DFT results

compound; space group; system; theory; remark; result
oxidative attack of H2O2 on the Ge–Si bond of the Ge(SiH3)2(OH)–SiH3 cluster model of SiGe in water; -; 3 further explicit waters, etchant at 1 mol/L, a second alternative to the lowest path found, multistep oxidation; ωB97M-V/SMD//B3LYP-D4; "this method missed its lab check; ωB97M-V's barriers for Ge and SiGe are far above those from measured etch rates"; free energy of activation ΔG_act (25 °C, max. rise from reactants or any prior minimum) 93.2 kJ mol⁻¹
carbon-doped t-HfO2 (P42/nmc), anion-site dopant fraction 1.56%, compensating oxygen-vacancy fraction 1.56% of O sites; -; stress-free, Hf32CO62 cell; DFT (PBEsol); "not checked against measurements; the tetragonal cell is distorted, and is tetragonal only on average"; "shortest cell edge in the pseudocubic setting 5.061 Å; intermediate pseudo-cubic cell parameter 5.091 Å; maximum pseudocubic lattice parameter 5.152 Å"
α-Al2O3; R-3c; Hf on Al's site next to a vacancy of O, in its lowest form at each charge; HSE06 hybrid DFT; not checked against measurements; "E_f(strained) − E_f(unstrained) for q = +1 at EF = E_VBM, hydrostatic ΔV/V0 = -1.5% 156 meV; E_f(strained) − E_f(unstrained) for q = +1 at EF = E_VBM, hydrostatic ΔV/V0 = +1.5% -159 meV; strain-induced shift in formation energy under -2% in-plane biaxial strain on (001), q = +1, EF = E_VBM 465 meV; strain-induced shift in formation energy under +2% in-plane biaxial strain on (001), q = +1, EF = E_VBM -268 meV; ΔE_form (-1% strain, uniaxial stress ∥ [100], q = +1, EF at VBM, most stable orientation) 77 meV; ΔE_form (+1% strain, uniaxial stress ∥ [100], q = +1, EF at VBM, most stable orientation) -51 meV"
elementary step Al(CH3)3* → Al(CH3)2* + CH3* on IrAl(110) (Al/Ir termination) precovered with 9.8 F per nm²; -; 1.02 nm² cell; harmonic transition-state theory on r2SCAN+rVV10//rev-vdW-DF2; "the same calculation in rev-vdW-DF2 missed its lab check on clean surfaces' barriers; the surface itself rearranges; the layer rearranges into a higher form than its reference, and a lower one may exist; an adsorbed state may be short-lived; it may split as it lands; the layer has a lower arrangement that the search missed; the search may have missed a lower arrangement of the layer; may include a further rebuilding of the surface; an earlier saddle may be higher"; "log10 k_fwd (s⁻¹) at 200 °C 11.0; log10 k_fwd (s⁻¹) at 300 °C 11.3; log10 k_fwd (s⁻¹) at 400 °C 11.5"
zircon (ZrSiO4); -; fluorine replacing oxygen adjacent to nitrogen replacing oxygen, charge -1, spin 1/2, about Cs symmetry, nucleus: F with 1 Si at 1.67 Å and 2 Zr at 2.26 to 2.57 Å, part of the defect, 2.26 Å from the atom with the most spin; r2SCAN on HSE06 geometries; "this charge is never the stable one; in a test radical the isotropic part was over 25% off the all-electron value"; "Fermi contact hyperfine constant for ¹⁹F 12.2 MHz; ¹⁹F axial hyperfine parameter (A∥ − a_iso)/2 14.5 MHz"
amorphous SiO2 slab bearing 4.1 OH per square nanometer of surface; -; "band of the O-H stretch of hydrogen-bonded OH bonded to Si (the 2nd highest in wavenumber of 3 such; one mode per cell) at the reacting site after the step O-H* + SiMe3(NEt2) → O-SiMe2(NEt2)* + CH4, 1.5 nm² cell"; DFT (PBEsol); "not checked against measurements; one small patch, and a learned potential made the glass; the product may have lower forms"; per-cell infrared absorption intensity for light polarized normal to the surface 0.1 km/mol
VSi2; P6222; antisite disorder, long-range order parameter 0.50, where 1 is ordered and 0 random, begun with parallel moments, atoms at rest, averaged over directions, two spin channels in parallel; LDA + Kubo-Greenwood on PBEsol geometries; "not checked against measurements; spin mixing could raise it; the host has few or slow carriers, so it may be off severalfold; the lattice partly rebuilt itself on relaxing; a cell changed shape, which a film might not allow"; electrical resistivity in the T → 0 limit 195 uOhm cm
insertion reaction NiCl2 + SiHCl → Ni(SiHCl2)Cl in the gas phase; -; -; PW6B95-D3(BJ)//ωB97X-D3(BJ); "the same calculation in ωB97M-V missed its lab check on transition metals' reaction enthalpies; an atom bridges the metal and another atom in the product"; reaction enthalpy ΔHr (298 K) -189.0 kJ mol⁻¹
ZrSi2; Cmcm, no. 63; isolated [100] nanowire with a diameter of 0.42 nm, made, 3 atoms per repeat, as ZrSi2; PBEsol on rescaled r2SCAN geometries; another spin state competes; Fermi-level DOS per atom 0.969 states/(eV atom)
amorphous HfO2 slab bearing 6.7 OH per square nanometer of surface; -; "band of the Hf-O stretch of OH bonded to Hf (mixed with the bend of OH bonded to Hf; 2 modes per cell) at the reacting site before the step O-H* + MoO2Cl2 → O-MoO2Cl* + HCl, 1.2 nm² cell"; rev-vdW-DF2; "not checked against measurements; one small patch, and a learned potential made the glass"; per-cell infrared absorption intensity for light polarized normal to the surface 49 km/mol
indium gallium oxide (amorphous, 1 In per 5 Ga); -; In atom (bonded to 6 O at 2.09 to 2.52 Å), defect-free, quenched sample 5; r2SCAN with semicore states; "such values missed their lab check, which had only other elements; a learned potential made the glass"; ¹¹⁵In quadrupolar coupling constant C_Q 261 MHz
Al2O3 on (0001) Al0.25Ga0.75N; -; "O atom (bonded to 1 Ga at 1.85 Å and 2 Al at 1.85 to 1.89 Å; 2.9 Å from the defect's centre; 0.9 Å into the amorphous Al2O3 from the interface at the Ga face (0001) of Al0.25Ga0.75N) at an N vacancy with added F (charge +2; 1.4 Å into the Al0.25Ga0.75N from the interface at the Ga face (0001) of Al0.25Ga0.75N) in a stack"; HSE06 ΔSCF; "atoms' shifts narrowly missed their lab check; one small model of the interface; the glass has partly ordered"; XPS binding-energy shift of O 1s from the same atom's defect-free value 1.19 eV
GaN(10-10) terminated with one F per top Ga and one H per top N, after adsorption of 6.1 HF per nm²; -; 0.99 nm² cell; r2SCAN+rVV10; "a rebuilt layer, which a real surface needn't reach; from a provisional projection"; "ICOHP(F-Ga), mean for added F bonded to 2 Ga -4.27 eV; ICOBI bond index of the F–Ga bonds, averaged over added F with Ga coordination number 2 0.37"
reaction Ru(cymene)(tmm)* → Ru(cyclo[C(CH(CH3)2)CHCHC(CH2)CHCH])(tmm)* + H* on Ru(0001) precovered with 7.5 NH per nm²; -; 1.59 nm² cell, cymene: p-cymene, tmm: trimethylenemethane; optB88-vdW//rev-vdW-DF2; "the same calculation in rev-vdW-DF2 missed its lab check on clean surfaces' barriers; the layer has a lower arrangement that the search missed"; activation barrier relative to the adsorbed reactant 1.06 eV
diffusion of subsurface F toward the W(100) surface; -; 1.2 F atoms/nm², from its most stable site 2.15 to 4.3 Å deep to that up to 2.15 Å deep; r2SCAN+rVV10 + harmonic transition-state theory on rescaled rev-vdW-DF2 geometries and vibrations; not checked against measurements; "decimal logarithm of the rate constant k in reciprocal seconds at 200 °C 12.4; decimal logarithm of the rate constant k in reciprocal seconds at 300 °C 12.5; decimal logarithm of the rate constant k in reciprocal seconds at 400 °C 12.6"
gallium zinc oxide (amorphous, 1 Ga per 2 Zn); -; "Zn atom (bonded to 3 O; to 4 O without the defect; 1.74 Å from the defect) at an O vacancy (charge 0; the missing O was bonded to 1 Ga and 2 Zn; nearest metals Zn at 1.3 Å, Ga at 1.6 Å, Zn at 1.7 Å, Zn at 3.4 Å and Ga at 3.5 Å)"; r2SCAN meta-GGA; "not checked against measurements; a learned potential made the glass; with the core hole its sign may differ"; "Zn 1s binding energy shift in the initial-state approximation, relative to the Zn mean in the pristine film 0.79 eV; Zn 1s binding energy shift in the initial-state approximation, relative to the same atom without the defect 0.90 eV"
diamond cubic Si; Fd-3m; Zn on Si's site next to interstitial Li, charge 0, spin 1/2, about C1 symmetry; DD-PBE0 on HSE06 geometries; probably depends on the cell's size; "summed spin population Σρ(Li) 0.01 electrons; summed spin population Σρ(Si) 0.92 electrons; summed spin population Σρ(Zn) 0.07 electrons"
reaction Al(CH3)2Cl* → Al(CH3)2* + Cl* on Al-terminated γ-TiAl(110) precovered with 8.8 CH3 per nm²; -; 1.37 nm² cell; RPBE//rev-vdW-DF2; "the layer has a lower arrangement that the search missed; the barrier may be too high, as the path starts above the reactants' lowest state; the saddle has no imaginary mode on a rigid slab; the surface itself rearranges; counts from the reactant's rearranged layer; the top may be too high, as its layer is in a higher form than the reactant's; the search may have missed a lower arrangement of the layer; may include a further rebuilding of the surface; the layer is metastable"; apparent activation energy relative to the gas-phase reactant 2.97 eV
ZnTe; -; tellurium divacancy, in its lowest form at each charge; HSE06 hybrid DFT; not checked against measurements; "Ω_rel at q = 0 -21.4 Å3; min. slope of formation energy vs. (001) biaxial tensile strain across orientational variants of the defect, charge 0 31 meV/%; largest (most positive or least negative) strain derivative of the formation energy among defect orientations, (001) biaxial tension, q = 0 114 meV/%; lowest slope of formation energy vs. tensile strain among defect orientations, uniaxial stress along [110], charge 0 3 meV/%; maximum ∂E_form/∂ε over orientations, uniaxial tension along [110] with lateral relaxation, charge state 0 81 meV/%"
(Al, V) co-doped monoclinic ZrO2 (P21/c) with 6.25% Al and 6.25% V on the cation sites; -; stress-free, one quasi-random Zr28Al2V2O64 cell; r2SCAN+rVV10; -; mean bond length around V 1.809 Å
fluorinated MgO(111), with 13.1 F per nm²; -; top Mg atom (originally bonded to 3 O and 3 F) carrying 2 Cl (the surface has 2 F fewer), 1.22 nm² cell; r2SCAN+rVV10; a state may be metastable; "atomic charge of Mg from Bader analysis 1.74 e; overall QTAIM (Bader) charge of the ligands -1.68 e; Mg atom outward displacement 0.05 Å; minimum bond length of the Mg atom to the surface 1.97 Å; number of surface bonds retained by the Mg atom 4"
amorphous HfOF2; -; reaction Hf* + 4 F* + HI(g) → Hf vacancy + HfF3I(g) + HF(g) at a top Hf atom (originally bonded to 6 F), 1.39 nm² cell; RPBE//r2SCAN+rVV10; "r2SCAN+rVV10 missed its lab check on which materials etch; one site of one small amorphous model"; overall ΔE per removed atom 1.11 eV
wurtzite AlN; P63mc; Be on Al's site next to Zr on Al's site, charge +1, spin 1/2, about C1 symmetry, nucleus: Be with 3 N at 1.68 to 1.72 Å, part of the defect, 2.61 Å from the atom with the most spin; PBEsol on HSE06 geometries; -; "isotropic part of the beryllium-9 hyperfine coupling tensor -0.79 MHz; axial hyperfine constant (A∥ − a_iso)/2 of the ⁹Be nucleus -0.40 MHz; beryllium-9 nuclear quadrupole coupling constant (NQCC) 1.89 MHz; atomic spin population (Voronoi partitioning) 0.007 electrons"
freestanding (111) film of cubic-phase CeO2 (fluorite, space group Fm-3m) with a thickness of 5 cation layers; -; with 3 HF taken up on each face per 51 Å² cell; LDA on r2SCAN+rVV10 geometries; "not checked against measurements; sensitive to the arrangement of H"; absolute difference in E_vac between the top and bottom surfaces 0.00 eV
β-Ga2O3; -; magnesium replacing gallium adjacent to a gallium-site vacancy, on the Ga site with 4 O neighbours at a mean 1.84 Å and the Ga site with 6 O neighbours at a mean 2.00 Å, net spin 2 μB at charge -2 and 1 μB at charge -3, in a metastable form at charge -2; HISS; "the pair isn't bound at some charges; an unsure charge correction; its two charges lie on unlike sites; such barriers missed their lab check, and real ones can be far lower"; electron capture barrier from Marcus theory (initial charge state -2) 0.37 eV
P4mm PbTiO3(001) ferroelectric capacitor with NbO2-terminated SrNbO3(001) top and bottom electrodes in short circuit; -; 17 cation planes thick, ending in PbO, cubic perovskite SrNbO3 strained to fit the film, started as one domain, polarity named as it started, at the interface that the polarization points toward; r2SCAN+rVV10; "not checked against measurements; the film split into two opposed domains, so its polarization and field are only means; the relaxation didn't fully converge; the film reconstructed here"; "d_int (last cation plane of the film to first plane of the electrode) 2.58 Å; buckling of the interfacial electrode plane 0.26 Å; Q_Bader/A of the electrode's nearer half 2.75 e/nm²; Bader atomic charge averaged over the film's outermost O atoms -1.25 e; maximum vertical offset Δz of the film's O from its outermost cations (positive toward the electrode) 0.51 Å"
α-AlF3(01-12) with one added AlF3 unit; -; reaction Al* + 3 F* + Hacnac(g) → AlF2(acnac)(g) + HF(g) (acnac = 4-iminopent-2-en-2-olate) at the added Al atom (originally bonded to 5 F), 1.92 nm² cell; HSE06-D3(BJ)//r2SCAN+rVV10; r2SCAN+rVV10 missed its lab check on which materials etch; overall ΔE per removed atom 2.10 eV
shorted metal-ferroelectric-metal structure of Pca2_1 ZrO2(001) with Mo(110) as top and bottom electrodes; -; 8 cation planes thick, bcc Mo strained to fit the film, abrupt single-domain model, polarization counted from cubic fluorite, with 1/2 O added and 1/2 H added for each outermost cation at its top interface, polarized away from the top interface, at the interface that the polarization points away from; r2SCAN+rVV10; not checked against measurements; "d_int (last cation plane of the film to first plane of the electrode) 3.08 Å; buckling of the interfacial electrode plane 0.42 Å; Q_Bader/A of the electrode's nearer half 7.84 e/nm²; Bader atomic charge averaged over the film's outermost H atoms -0.45 e; Bader atomic charge averaged over the film's outermost O atoms -1.22 e; maximum vertical offset Δz of the film's H from its outermost cations (positive toward the electrode) 2.41 Å"
interfacial S in the Ir(111)/N-TaN(0001) coincidence interface (N-terminated TaN, WC structure type); -; one solute atom per 1.02 nm², matched at 16:13 surface cells, rotated by 13.9°, TaN strained by 2.7% and 2.7%; r2SCAN meta-GGA; "not checked against measurements; an idealized interface, with no sites tried inside the TaN"; minimum segregation energy over all sites, relative to a substitutional site in bulk Ir (negative if bound) -2.50 eV
bare RuO2(110); -; "etch step *OH + *OH → *O + H2O(g) (H2O forming from OH and a neighbouring OH; once the site has reacted with 2 HCl), 1.18 nm² cell"; RPBE//r2SCAN+rVV10; "not checked against measurements; a better way to the gas may need less; its electronic state is in doubt; r2SCAN+rVV10's magnetism here may be an artefact"; product desorption energy 1.17 eV
clean (110) surface of molybdenum; -; "C atom (bonded to 3 H and C; one of 8 alike) of intact adsorbed Ta(NtBu)(NEt2)3, coverage 0.65 per nm²"; RPBE ΔSCF on r2SCAN+rVV10 geometries; "its lab check passed, but had no case like this; the hole is probably overscreened in this small cell; a charge-transfer final state, so the main line may lie higher"; BE(C 1s) relative to the Fermi edge with single-line experimental calibration 285.37 eV
In-Ga-Zn oxide (amorphous, 1:2:1 metal atomic ratio); -; "Ga atom (bonded to 4 O; 3.16 Å from the defect) at an O vacancy (charge +2; the missing O was bonded to 1 In and 2 Ga; nearest metals In at 2.4 Å, Ga at 2.4 Å, Zn at 2.7 Å, Zn at 2.8 Å and Zn at 3.0 Å)"; LAK on r2SCAN geometries; "such values missed their lab check; a learned potential made the glass; the sign means little, as η is near 1"; ⁷¹Ga C_Q -10.3 MHz